First-principles data

Rh$_{2}$CdPb$_{3}$ in Fmmm was studied in r2SCAN meta-GGA (remark: without LO-TO splitting), where its top optical phonon equals 170 cm-1.

Ca$_{2}$Mg$_{2}$PAsI$_{2}$ in P2/m was studied in PET-MAD-S 1.6+D3(BJ) (machine-learned potential), where its bulk modulus equals 37 GPa.

Cu$_{3}$BiTe$_{4}$ in C2/m was studied in HSE06 hybrid DFT, where its volume equals 25.1 Å³/atom.

Within MACE-MPA-0 (machine-learned potential), Hf$_{5}$ZrO$_{6}$ in P$\bar{6}$ is found to have a volume of 12.8 Å³/atom.

Within GGA-PBEsol, Sr2GeSe3 in P-3m1 (on the lattice of Sr2SnSe3) is found to have a mean distance to the nearest neighbour of 3.040 Å and a mean distance from the Ge site to its 6 nearest neighbours of 2.949 Å.

MoRuIrO$_{6}$ in P3m1 (+1% biaxial strain parallel to (0001)) was studied in GGA-PBEsol, where its density of states within about 0.2 eV of the Fermi level equals 0.274 states/eV per atom, its spin polarisation near the Fermi level equals -1.66 %, its largest spin moment on one atom equals 1.239 μB, its energy relative to the unstrained cell equals 3.093 meV/atom and its mean in-plane stress, positive in tension equals 5.181 GPa.

ZrNbMoN$_{3}$ in P$\bar{3}$m1 was studied in vdW-DF (remark: doubtful: it includes the strain energy of another functional's geometry), where its energy of formation equals -1.16 eV/atom.

RuGa2 in Fddd (+2% biaxial strain in the (100) plane, other dimensions held) was studied in HSE06 hybrid DFT, where its calculated band gap equals 0.41 eV. When unstrained RuGa2 (Fddd) is measured, the band gap is 0.42 eV (thermal gap).

TiSiTa$_{2}$C$_{4}$ in P2/m (constrained to the TiAlTa$_{2}$C$_{4}$ lattice) was studied in vdW-DF2, where its calculated band gap equals 0.00 eV.

CsRbK$_{2}$I$_{4}$ in P2/m was studied in WC, where its mean electron mass equals 0.32 m_e.

Within HSE06+BSE, Na$_{2}$ScF$_{5}$ in Immm (under 6 GPa pressure) is found to have a binding energy of the lowest direct exciton of 3.004 eV, an energy of the lowest bright exciton of 6.376 eV and a refractive index at 589 nm with excitons of 1.477.

MgIn2SnAs4 in I-42m (+1.5% biaxial strain in the (001) plane, other dimensions held) was studied in HSE06 hybrid DFT, where its calculated smallest direct gap equals 0.641 eV, its energy relative to the unstrained cell equals 4.701 meV/atom and its mean in-plane stress, positive in tension equals 1.732 GPa.

Zr2VRh in P4/mmm was studied in GGA-PBEsol, where its energy of formation equals -0.35 eV/atom.

Ti$_{2}$CuAl$_{8}$ in P4/mmm was studied in GGA-PBEsol, where its energy of formation equals -0.28 eV/atom.

CaSn2Se3 in Immm (+2.25% shear strain between [001] and [010]) was studied in r2SCAN+D3(BJ) (remark: doubtful: the cell may not be fully relaxed), where its mean electronic relative permittivity equals 15.80.

Within r2SCAN meta-GGA, Ca$_{6}$PdSb$_{2}$Au$_{3}$ in Immm is found to have a density of states within about 0.4 eV of the Fermi level of 0.285 states/eV per atom, a highest zone-centre vibration of the computed cell of 213.2 cm⁻¹ and an energy of mixing from Ca2PdAu and Ca2SbAu in the Fm-3m structure of 7.897 meV/atom.